DFT results

crystal & case & method & remark & d_min(P_ads-Au_surf) [angstrom] \\
\hline
PH3 on the bare gold (111) surface & molecular adsorption, coverage 0.86 nm⁻² & vdW-DF2 & the real surface's reconstruction is left out & 2.46 \\